formula; space group; theory; result
CoBO3; R-3c, rhombohedral; r2SCAN+U; "crystallographic density D_x 4.99 g/cm3; energy relative to competing phases 49 meV atom⁻¹"
OsTeS; P213; r2SCAN; "crystallographic density D_x 10.47 g/cm3; energy relative to competing phases 89 meV atom⁻¹; atomization energy per atom 4.65 eV/atom"
WAl2O6; P-31m, trigonal; r2SCAN+U; crystallographic density D_x 6.62 g/cm3
ScH2I; P21/m, monoclinic; r2SCAN; "crystallographic density D_x 3.66 g/cm3; atomization energy per atom 3.27 eV/atom"